According to rev-vdW-DF2, an ordered monolayer of the alkyne C14H26 (R-C≡CH → RCC* + ½ H2, R = dodecyl) on Cu(100) (clean surface) (3.94 molecules per nm², 1 per cell) (remark: this kind of calculation missed its lab check; such changes were mostly too negative) has an overlayer-induced change in work function ΔW of -1.55 eV.